Computed values

| Crystal | Symmetry | System | Method | Remark | Result |
|---|---|---|---|---|---|
| Y2ZnMnO6 | C2/m | spins alternating (001) planes | HSE06 | - | calculated band gap 3.54 eV |
| CS2 | Pbcn, no. 60 | at a pressure of 1.5 GPa | LDA | - | calculated band gap 1.89 eV |
| V9Ir | C2/m, no. 12 | - | SG4 | - | calculated band gap 0.00 eV |
| ScZr4TiSi4 | P4/m, no. 83 | - | HISS+SOC | - | calculated band gap 0.00 eV |
| GaAl3P2Sb2 | Cm | +2% biaxial strain in the (001) plane | HSE06 | - | lattice constant a 13.96 Å; lattice constant b 4.187 Å; lattice constant c 7.023 Å; density 3.757 g/cm³; mean distance to the nearest neighbour 2.466 Å; shortest distance from Sb to its first shell of neighbours 2.594 Å |
| SrTlO6I | P312, no. 149 | - | MACE-MPA-0 (machine-learned potential) | - | bulk modulus 69 GPa |
| alpha-CF4 | C2/c, no. 15 | at a pressure of 0.5 GPa | HSE06+D3 | doubtful: two programs disagree under rVV10 | hole mass (harmonic mean over directions) 8.261 m_e |
| Cs2PdHg2Cl8 | C2/m, no. 12 | - | rVV10 | - | mean electron mass 1.64 electron masses |
| Sr2In | P-62m, no. 189 | - | PBEsol | - | bulk modulus 23 GPa |
| SrAg6As2 | P4/mmm, no. 123 | at a pressure of 3 GPa | PET-MAD-S 1.6 (machine-learned potential) | - | volume 19.2 Å³ per atom |
| Ca3AsClBr2 | P4/mmm, no. 123 | - | HSE06 | - | calculated smallest direct gap 2.589 eV |
| In5GaAs2Sb4 | Cm | - | PET-OMat-S (machine-learned potential) | - | energy of formation -0.14 eV per atom |